According to r²SCAN on HSE06 geometries, the As_Ge-V_O associate in tetragonal germanium dioxide (charge 0, spin 1/2, about Cs symmetry, nucleus: Ge with 5 O at 1.87 to 1.96 Å, with the most spin) (remark: this charge is never the stable one) has a quadrupole coupling eQVzz/h of ⁷³Ge of 27.3 MHz and a net spin on the atom (in its Voronoi cell) of 0.387 electrons.